We ran optB88-vdW on the (0001) surface of La2Pd6P (R-3m) (22.6 Å film) and found that its computed bandgap is 0.00 eV.
We ran r2SCAN meta-GGA on a two-dimensional (2D) nanosheet of W₃NbTe₈ and found that its computed bandgap is 0.00 eV.
We ran TASK on the AlAuS₂ (101̄0) surface (R3̄m, rhombohedral) (t_film = 10.2 Å) (remark: doubtful: the gap is so narrow that the bands may be crossed or inverted) and found that its computed bandgap is 0.11 eV.
We ran HSE06 hybrid DFT on the Ga₂RhSc₃ (110) surface (P4/mmm, tetragonal) (t_film = 7.0 Å) and found that its computed bandgap is 0.00 eV.
We ran DFT (PBEsol) on the NpSi (001) surface (Cmcm, orthorhombic) (t_film = 13.6 Å) and found that its computed bandgap is 0.00 eV.
We ran HSE06 hybrid DFT on the (110) surface of Sc4RhPd3 (P4/mmm) (9.1 Å film) and found that its computed bandgap is 0.00 eV.
When the AlMgCa (101̄0) surface (P6̄2m, hexagonal) (t_film = 20.3 Å) is calculated with HSE06 hybrid DFT, the computed bandgap is 0.00 eV.
When the CdK₂SbH (010) surface (P2₁/m, monoclinic) (t_film = 7.2 Å) is calculated with DFT (PBEsol), the computed bandgap is 1.30 eV.
When the (110) surface of Ni2AgAl3 (P4/mmm) (6.1 Å film) is calculated with HSE06 hybrid DFT, the computed bandgap is 0.00 eV.
When trivanadium silicide (Fm3̄m, cubic) is calculated with r2SCAN meta-GGA, the computed bandgap is 0.00 eV. When V3Si (Pm-3n) is measured, the band gap is 0 eV (a metal, no gap).
When CsCdTlCl6 (P312) is calculated with HSE06 hybrid DFT, the computed bandgap is 3.75 eV.
We ran r2SCAN meta-GGA on the (11-20) surface of ScAu2AgGa2 (P-3m1) (8.9 Å film) and found that its computed bandgap is 0.00 eV.
When Al₄Ca (I4/mmm, tetragonal) is calculated with HISS, the computed bandgap is 0.00 eV.
When the Sc₂Ge₂Se₅ (010) surface (Cm, monoclinic) (t_film = 5.5 Å) is calculated with HSE06 hybrid DFT, the computed bandgap is 2.37 eV.
We ran HSE06 hybrid DFT on the Sc₃O (101̄0) surface (R3̄c, rhombohedral) (t_film = 6.4 Å) and found that its computed bandgap is 0.00 eV.
We ran rVV10 on a two-dimensional (2D) nanosheet of W₂Nb₂O₁₁ (R3̄m, rhombohedral) (1L) and found that its computed bandgap is 2.37 eV.